1. cubic indium oxide, Ga_In-N_O associate, charge 0, spin 1/2, on the In site with 6 O at a mean 2.19 Å, about C1 symmetry, nucleus: In with 6 O at 2.13 to 2.23 Å, 4.19 Å from the atom with the most spin: DD-PBE0 on HSE06 geometries (remark: the sign means little, as η is near 1) e²Qq/h of ¹¹⁵In 103 MHz